DFT results

RhSi on O-terminated diamond(110) by r2SCAN → interfacial energy per unit area (γ_int) -2.42 J/m²
CdS(0001)/CaSi interface by r2SCAN → interfacial energy per unit area (γ_int) -1.11 J/m²
4H-SiC(0001)/ScNiGa2 interface by r2SCAN → interfacial energy per unit area (γ_int) 1.71 J/m²
GaN(000-1)/ZrRu2 interface by r2SCAN → interfacial energy per unit area (γ_int) 0.99 J/m²
6H-SiC(000-1)/Sc5Pb3 interface by r2SCAN → interfacial energy per unit area (γ_int) 1.09 J/m²
Y5Sn3 on InP(001) by r2SCAN → interfacial energy per unit area (γ_int) -1.29 J/m²
Si(110)/ScZn interface by r2SCAN → interfacial energy per unit area (γ_int) -0.10 J/m²
diamond(100)/Sr5Si3 interface by r2SCAN → interfacial energy per unit area (γ_int) 3.83 J/m²
GaN(10-10)/Pt interface by r2SCAN → interfacial energy per unit area (γ_int) 1.08 J/m²
GaP(100)/NiSi interface by r2SCAN → interfacial energy per unit area (γ_int) 1.32 J/m²
InAlP2(001)/Cr3Si interface by r2SCAN → interfacial energy per unit area (γ_int) 1.66 J/m²
3C-SiC(110)/TaAl3 interface by r2SCAN → interfacial energy per unit area (γ_int) 2.52 J/m²
CdS(000-1)/Re interface by r2SCAN → interfacial energy per unit area (γ_int) 1.00 J/m²
WIr3 on CdS(000-1) by r2SCAN → interfacial energy per unit area (γ_int) 1.40 J/m²
Si(100)/V3Si interface, with segregated La by r2SCAN → interfacial energy per unit area (γ_int) 0.73 J/m²
Si(100)/BaSi interface, with segregated Ga by r2SCAN → interfacial energy per unit area (γ_int) 0.36 J/m²
CdSe(0001)/TiSi interface by r2SCAN → interfacial energy per unit area (γ_int) 0.35 J/m²
3C-SiC(110)/ZrN interface by r2SCAN → interfacial energy per unit area (γ_int) 2.44 J/m²
AlP(110)/Mo interface by r2SCAN → interfacial energy per unit area (γ_int) 1.41 J/m²
AlGaN2(0001)/Ca2N interface by r2SCAN → interfacial energy per unit area (γ_int) 0.88 J/m²
MgB2 on BeTe(001) by r2SCAN → interfacial energy per unit area (γ_int) 0.25 J/m²
InAlP2(001)/Ti5Si3 interface by r2SCAN → interfacial energy per unit area (γ_int) 0.24 J/m²
6H-SiC(0001)/ScSe interface by r2SCAN → interfacial energy per unit area (γ_int) 1.24 J/m²
NbGe2 on AlGaAs2(001) by r2SCAN → interfacial energy per unit area (γ_int) 1.16 J/m²
CdS(0001)/Ti3SiC2 interface by r2SCAN → interfacial energy per unit area (γ_int) -2.18 J/m²
AlGaAs2(110)/Sr interface by r2SCAN → interfacial energy per unit area (γ_int) -1.99 J/m²
Cu2As on GaAs(110) by r2SCAN → interfacial energy per unit area (γ_int) 0.57 J/m²
c-BN(001)/α-FeSi2 interface by r2SCAN → interfacial energy per unit area (γ_int) 2.26 J/m²
Nb2AlC on AlN(000-1) by r2SCAN → interfacial energy per unit area (γ_int) 1.23 J/m²
PdGa on BP(001) by r2SCAN → interfacial energy per unit area (γ_int) 1.44 J/m²
4H-SiC(0001)/PtIn2 interface by r2SCAN → interfacial energy per unit area (γ_int) 1.71 J/m²
CdZnTe2(110)/Rh interface by r2SCAN → interfacial energy per unit area (γ_int) 0.83 J/m²